DFT results

With HSE06, we obtain for CoGe₂Al₆ [P6̄2m] (remark: doubtful: it includes the strain energy of another functional's geometry) an energy of formation of -0.12 eV/atom.
With LDA, we obtain for K2TlTaSe4 [I-42m] an energy of formation of -0.89 eV/atom.